Simulation summary

Q: What does hybrid DFT (HSE06) give for an O vacancy near the o-HfO₂(100)/a-SiO₂ interface (1.8 Å into orthorhombic HfO₂ from interface 1, site bonded to 3 Hf) (remark: one site in one model; shallow levels aren't counted; the defect moves or rebonds away from this site)?
A: The stable charge with the Fermi level at the VBM of orthorhombic HfO2 is 2 e and the stable charge with the Fermi level at the CBM of orthorhombic HfO2 is -2 e.